DFT results

Hg7STe6 [I-4m2], V substituting for Hg (site 4 of 4), 1 in 14; DFT-r2SCAN; a-axis length: 4.596 Å; cell length c: 44.74 Å; avg. dopant–NN distance (4 neighbors): 2.685 Å; volume change per atom: -0.850 %